crystal  space group  case  theory  remark  result
tetragonal (P42/nmc) HfO2 with Si on 3.12% of the cation sites and Ce on 3.12% of the cation sites  -  stress-free, one quasi-random Hf30SiCeO64 cell  HSE06 on r2SCAN+rVV10 geometries  the same calculation in r2SCAN+rVV10 missed its lab check; the tetragonal cell is distorted, and is tetragonal only on average  energy relative to the polar Pca21 phase 0.7 meV per formula unit
wurtzite aluminium nitride  -  W on the Al site (WAl), charge -1, spin 2, about Cs symmetry, nucleus: Al with 4 N at 1.85 to 1.90 Å, 3.17 Å from the atom with the most spin, mean of 2 alike  r2SCAN on HSE06 geometries  sensitive to the k-mesh; the isotropic part lacks core polarization  isotropic ²⁷Al hyperfine coupling a 8.61 MHz; axial ²⁷Al hyperfine coupling b (A∥ = a + 2b) 0.60 MHz
the reaction N2H4* → NH2NH* + H* on Mo(110) precovered with 7.1 CO per nm²  -  1.12 nm² cell  RPBE//rev-vdW-DF2  -  activation barrier from the adsorbed reactant 0.84 eV; reverse activation barrier from the separately adsorbed products 1.56 eV; energy of the transition state less that on the clean surface, both relative to the gas -0.05 eV
elementary step HCHO* → HCO* + H* on Ir(111) precovered with 1.9 cyclopentadienyl groups per nm²  -  surface cell area 1.61 nm²  rev-vdW-DF2  the layer has a lower arrangement that the search missed; the saddle is mainly another motion than the bond's breaking  C-H distance in the transition state (breaking bond) 1.17 Å; magnitude of the transition state's imaginary frequency (rigid slab) 159 cm-1; net Bader charge on the adsorbate in the transition state -0.51 e; zero-point correction to the forward barrier -0.08 eV
amorphous SiO$_2$ bearing 4.1 silicon-bound CH$_3$ groups per square nanometer  -  C atom (in a molecule with no bond to the surface; bonded to 3 H and N; one of 4 alike) of intact adsorbed Hf(NEtMe)4, θ = 0.69 nm⁻²  HSE06 ΔSCF on r2SCAN+rVV10 geometries  not checked against measurements; one small patch, and a learned potential made the glass  core-level C 1s binding-energy shift (relative to C bonded to 3 H and N in gaseous Hf(NEtMe)4, a mean over 4 such atoms) -0.70 eV
hydroxyl-covered monoclinic HfO$_2$(-111) with OH densities of 2.3 nm⁻² (terminal) and 2.3 nm⁻² (bridging)  -  C atom (bonded to 3 H and C; one of 12 alike) of intact adsorbed Hf(OtBu)4, θ = 0.57 nm⁻²  r2SCAN ΔSCF on r2SCAN+rVV10 geometries  not checked against measurements  core-level C 1s binding-energy shift (relative to C bonded to 3 H and C in gaseous Hf(OtBu)4) -0.59 eV; initial-state part of the C 1s shift (relative to C bonded to 3 H and C in gaseous Hf(OtBu)4) 0.50 eV; final-state (screening) part of the C 1s shift (relative to C bonded to 3 H and C in gaseous Hf(OtBu)4) -1.09 eV
Si$_4$O$_5$N$_2$ on (001) silicon  -  Si dangling bond (backed by three Si, a model of the Pb1 centre) with added Br near the interface, at a depth of 1.1 Å in the Si from interface 2  DFT (r2SCAN)  one site in one model; shallow levels aren't counted; a lower structure may be missing  stable charge across the gap of Si 0.00 e
hydroxylated (-111) surface of monoclinic ZrO$_2$ with 4.5 bridging OH groups per nm²  -  O atom (bonded to C, and to Zr of the surface; accepting an H bond from O) of intact adsorbed CF3COOH, θ = 0.75 nm⁻²  HSE06 ΔSCF on r2SCAN+rVV10 geometries  not checked against measurements; at best metastable, as a reacted form is lower; a bond of the surface opens  core-level O 1s binding-energy shift (relative to O bonded to C in gaseous CF3COOH) -3.43 eV
O vacancy near the Al$_2$O$_3$/Ga-terminated GaAs(001) interface  -  0.1 Å into the amorphous Al2O3 from interface 2, the lower cation-terminated (001) face of GaAs against Al2O3, at a site bonded to 1 Al + 2 Ga, Fermi level at the VBM of GaAs, against O2 molecules  hybrid DFT (HSE06)  one site in one model; not checked against measurements  formation energy (charge +1) 4.41 eV; formation energy (charge 0) 4.16 eV; formation energy (charge -1) 5.70 eV; formation energy (charge -2) 7.31 eV
Si-decorated Σ13 [-111](431) symmetrical tilt boundary in fcc copper  -  segregant areal density 1.02 nm^-2  RPBE  the same calculation in r2SCAN missed its lab check  segregation energy from its most stable site in bulk Cu (negative if bound) (most stable site) -0.36 eV
hydrolysis of the Sn–O bond in the SnO$_2$ cluster model Sn(OH)$_3$-OSn(OH)$_3$ by H2O in aqueous solution  -  hydrolytic cleavage in neat water with 3 additional explicit waters  LC-ωPBE-D3(BJ)/SMD//B3LYP-D4  this method missed its lab check; includes the metal's uptake of water; the metal may hold too few waters; forms with a further bridge, which can be much lower, were left out  Gibbs energy of the reactant complex relative to the separated reactants (25 °C) -91.3 kJ/mol; Gibbs energy of the transition state relative to the separated reactants (Sn-O breaks, 25 °C) -43.3 kJ/mol; Gibbs energy of the product complex relative to the separated reactants (25 °C) -56.9 kJ/mol
amorphous indium zinc oxide with an atomic In:Zn ratio of 5:1  -  O atom (bonded to 4 In at 2.10 to 2.31 Å), melt-quench model no. 6, without defects  r2SCAN with semicore states  such values missed their lab check; a learned potential made the glass  quadrupole coupling C_Q of ¹⁷O -2.07 MHz
layered hexagonal (held flat) AlN with Zn on 8.33% of the cation sites and Ti on 8.33% of the cation sites  -  clamped to the wurtzite phase's (0001) plane at +1% biaxial strain, one quasi-random Al40Zn4Ti4N48 cell  DFT (LDA)  not checked against measurements  energy relative to the wurtzite film 253.5 meV per formula unit
cubic CoSi (cobalt monosilicide)  P2$_1$3, cubic  freestanding 1.75 nm thick membrane with (100) surface orientation, made, 32 atomic layers, Co/Si termination on both surfaces, each cut 0.87 Å above the next Co/Si layer, ordered O adlayer on the top surface at 5.2 atoms/nm², T = 300 K, transport along the higher-conductance in-plane <100> direction  RPBE on rescaled r2SCAN geometries  not checked against measurements; for the clean film: functionals differ widely on its moments  ratio to the clean film's ballistic conductance (along the same crystal direction) 0.830
reaction of HBr with WO$_2$(OH)–OWO$_2$OH (model compound for WO$_3$) that cleaves the W–O linkage in aqueous solution  -  3 extra explicit H2O, [etchant] = 1 M (pre-associated), not the lowest path found, metal first coordinates the incoming group  ωB97M-V/SMD//B3LYP-D4  this method missed its lab check; the metal has fewer neighbors than in many solids, so may react far more easily than its film; the metal may hold too few waters; ωB97M-V's barriers on metals are below measured ones; forms with a further bridge, which can be much lower, were left out  Gibbs energy barrier at 25 °C (largest rise from the reactants or any minimum reached first) 60.4 kJ/mol
a single Ta adatom on monolayer WSe2 under 1.5% of biaxial tension  -  -  r2SCAN+rVV10  this method missed its lab check on metal adatoms; the adatom is metastable, as it's lower once it enters or rearranges the surface  adsorption energy from the free atom (negative if bound) -2.061 eV
bixbyite indium sesquioxide  Ia-3, cubic  Mo on the In site (MoIn), charge +1, spin 1, on the In site with 6 O at a mean 2.19 Å, about C2 symmetry, nucleus: In with 6 O at 2.13 to 2.26 Å, 3.38 Å from the atom with the most spin, mean of 2 alike  r2SCAN on HSE06 geometries  the isotropic part lacks core polarization  isotropic ¹¹⁵In hyperfine coupling a 137 MHz; axial ¹¹⁵In hyperfine coupling b (A∥ = a + 2b) 2.15 MHz
O vacancy close to the Si(110)/SiO$_2$ interface  -  2.6 Å from interface 2 in a-SiO$_2$, coordinated by 2 Si  DFT (r2SCAN)  one site in one model; the carrier is trapped on other atoms nearby; its rebonding leaves an atom further out short of a bond; the same calculation in HSE06 missed its lab check  effective correlation energy U (charge +1) -1.17 eV
α-Al$_2$O$_3$ (0001) (hydroxylated, bridging OH: 15.3 nm⁻²)  -  C atom (in a molecule with no bond to the surface; bonded to 2 C and 2 Co) of intact adsorbed dicobalt hexacarbonyl tert-butylacetylene, θ = 0.73 nm⁻²  PBEsol ΔSCF on r2SCAN+rVV10 geometries  its lab check passed, but had no case like this  core-level C 1s binding energy (from the vacuum level of the adsorbate-free surface, calibrated to one measured line) 289.61 eV
amorphous indium zinc oxide with an atomic In:Zn ratio of 1:5  -  O atom (bonded to 1 In and 3 Zn; 2.53 Å from the defect) at an O vacancy (charge +2; the missing O was bonded to 1 In and 3 Zn; nearest metals Zn at 1.7 Å, Zn at 1.9 Å, Zn at 2.5 Å, In at 2.7 Å and Zn at 3.3 Å)  DFT (r2SCAN)  such values missed their lab check; a learned potential made the glass; includes a lasting rearrangement of the glass  quadrupole coupling C_Q of ¹⁷O 3.28 MHz; field-gradient asymmetry η 0.53
interstitial O in the near-interface region of the Al$_2$O$_3$/Al$_{0.25}$Ga$_{0.75}$N(0001) system  -  5.9 Å into the Al0.25Ga0.75N from interface 1, the Ga face, (0001), of Al0.25Ga0.75N against Al2O3, bonded to 1 Al + 3 Ga at charge +2, bonded to 1 Al + 2 Ga at charge -2  hybrid DFT (HSE06)  one site in one model; includes a wider rearrangement of the stack; the defect moves or rebonds away from this site; this method missed its lab check  transition level above valence band of Al0.25Ga0.75N (+2/0) 1.59 eV; transition level below conduction band of Al0.25Ga0.75N (+2/0) 2.12 eV; transition level above valence band of amorphous Al2O3 (+2/0) 1.80 eV; transition level below conduction band of amorphous Al2O3 (+2/0) 3.64 eV
amorphous In-Ga-Zn oxide (In:Ga:Zn = 1:4:1)  -  O atom (bonded to 1 In, 1 Ga and 2 Zn; 3.31 Å from the defect) at interstitial H (charge -1; as a hydroxyl; nearest metals Zn at 2.7 Å, In at 2.7 Å, In at 3.1 Å, Zn at 3.2 Å and Ga at 3.3 Å)  HSE06 on r2SCAN geometries  such values missed their lab check; a learned potential made the glass; metals trap two of the electrons, and in HSE06 such forms are almost never as stable as charge +1  quadrupole coupling C_Q of ¹⁷O 2.46 MHz
c-elemental silicon  -  S at a substitutional site neighboring Zn at a substitutional site (SSi–ZnSi), spin magnetic moments of 1 and 0 μB in charge states +1 and 0, respectively  DD-r2SCAN  -  transition level above valence band (+1/0) 0.03 eV; transition level below conduction band (+1/0) 1.12 eV
cubic MgZn$_7$Se$_8$  F-43m, cubic  Pt on the Mg site (PtMg), atomically ordered alloy  r2SCAN with HSE06 band edges  spin-orbit coupling matters here, and is left out; less sure for a partly filled d or f shell; a charge may not be stable; the host's gap may be too narrow  transition level above valence band (+2/+1) 0.08 eV; transition level below conduction band (+2/+1) 2.42 eV; transition level above valence band (-1/-2) 2.31 eV; transition level below conduction band (-1/-2) 0.19 eV
amorphous In-Ga oxide (In:Ga = 2:1)  -  Ga atom (bonded to 5 O at 1.86 to 1.99 Å), defect-free, quenched sample 4  LAK on r2SCAN geometries  such values missed their lab check; a learned potential made the glass  quadrupole coupling C_Q of ⁷¹Ga 10.1 MHz
4H-SiC(0001):H, one H atom per outermost Si  -  reaction Si-H* + InMe3 → Si-InMe2* + CH4 (ligand exchange on a hydrogen-ended surface), 0.98 nm² supercell  r2SCAN+rVV10  on the hexagonally stacked one of this polytype's two terraces  length of the new In-Si bond in the product 2.64 Å
non-crystalline In–Ga–Zn oxide with [In]:[Ga]:[Zn] = 1:3:2  -  In atom (bonded to 6 O; 3.78 Å from the defect) at an O vacancy holding one H (charge +1; as H on metal; the missing O was bonded to 2 Ga and 2 Zn; nearest metals Zn at 1.7 Å, Ga at 1.9 Å, Ga at 2.3 Å, Zn at 2.4 Å and Ga at 3.4 Å)  DFT (r2SCAN)  such values missed their lab check, which had only other elements; a learned potential made the glass  quadrupole coupling C_Q of ¹¹⁵In -230 MHz; field-gradient asymmetry η 0.53
antiferrodistortive strontium titanium oxide  -  Os on the Ti site (OsTi), charge +3, spin 1/2, about C1 symmetry, nucleus: O with 1 Os at 1.82 Å, 1 Ti at 2.22 Å and 2 Sr at 2.77 to 2.82 Å, 1.82 Å from the atom with the most spin  hybrid DFT (HSE06)  some of the distortion may be the host's own  net p spin on the atom (in its PAW sphere) -0.026 electrons
O adsorbed on clean Nb(110), coverage 4.3 nm⁻²  -  reaction O(g) → O(surface), 0.92 nm² surface cell  rev-vdW-DF2//r2SCAN+rVV10  r2SCAN+rVV10 missed its lab check  mean reaction energy (from zero up to this coverage) -8.05 eV
Cl_O in amorphous Ga-Zn oxide (Ga:Zn = 1:5)  -  charge +1, as a chloride ion, with Cl bonded to Zn at 2.45 Å, Zn at 2.49 Å, Zn at 2.54 Å  DFT (r2SCAN)  a learned potential made the glass  highest harmonic wavenumber of the defect's atoms, with the host held 202 cm-1; Bader charge of that Cl -0.66 e
reaction of Ru(NH$_2$)Cl$_3$ with NH$_3$ to form Ru(NH$_2$)$_2$Cl$_2$ and HCl in the gas phase  -  -  ωB97X-D3(BJ)  -  reaction entropy at 298 K and 1 bar -14.1 J/(mol K); zero-point contribution to the reaction enthalpy -4.9 kJ/mol
a-Ta$_2$O$_5$ with 4.7 OH/nm²  -  reaction O-H* + O-AlEt2* → (O)2AlEt* + C2H6 (later ligand exchange; following O-H* + AlEt3 → O-AlEt2* + C2H6; the grafted Al is bonded to one O and one OH of the surface), 1.27 nm² surface cell  transition-state theory on r2SCAN+rVV10  this method missed its lab check on barriers; one patch of a glass that a learned potential made  log10 of the rate constant of crossing the barrier in s⁻¹ (100 °C) 0.5; log10 of the rate constant of crossing the barrier in s⁻¹ (200 °C) 3.1; log10 of the rate constant of crossing the barrier in s⁻¹ (300 °C) 4.8; log10 of the rate constant of crossing the barrier in s⁻¹ (400 °C) 5.9